- surface reaction CH2CCHC_ads → CHCCHC_ads + H_ads on single-crystal Rh(100): harmonic transition-state theory on rev-vdW-DF2 (remark: this method missed its lab check on barriers) log10 of the rate constant of the forward reaction in s⁻¹ at 200 °C 11.2, log10 of the rate constant of the forward reaction in s⁻¹ at 300 °C 11.5, log10 of the rate constant of the forward reaction in s⁻¹ at 400 °C 11.8, log₁₀(k_−1/s⁻¹), reverse step, per site with θ = 1 for each reacting adsorbate, T = 300 °C 7.0